Simulation summary

Crystal  Symmetry  System  Theory  Result
triclinic Pb<sub>4</sub>SnZnTe<sub>6</sub>  P1, triclinic  neutral Pb vacancy (site 2 of 4), 36-atom supercell  GGA-PBEsol  mean outward shift of the defect site's first shell of neighbours 0.015 Å; largest shift of a host atom 0.163 Å
monoclinic MgPb<sub>3</sub>S<sub>3</sub>Se  Cm, monoclinic  -  r2SCAN+rVV10  energy of formation -0.92 eV per atom